compound & system & method & remark & ⁷¹Ga quadrupole coupling C_Q (eQV_zz/h) [MHz] \\
\hline
amorphous ternary oxide containing gallium and zinc in a mole ratio of 2 to 1 & Ga atom (bonded to 5 O; 3.58 Å from the defect) at an O vacancy (charge +2; the missing O was bonded to 2 Ga and 1 Zn; nearest metals Zn at 1.9 Å, Ga at 1.9 Å, Ga at 3.0 Å, Zn at 3.3 Å and Ga at 3.5 Å) & LAK on r2SCAN geometries & such values missed their lab check; a learned potential made the glass & 14.4 \\